An O atom (bonded to 1 In and 2 Ga; 2.46 Å from the defect) at an O vacancy holding one H (charge +1; as H on metal; the missing O was bonded to 3 In and 1 Ga; nearest metals In at 2.2 Å, Ga at 2.3 Å, In at 2.3 Å, In at 2.7 Å and Ga at 3.6 Å) in InGaZnO4 with an amorphous structure was studied in DFT (r2SCAN) (remark: such values missed their lab check; a learned potential made the glass), where its ¹⁷O C_Q equals 4.47 MHz and its EFG asymmetry parameter η equals 0.79.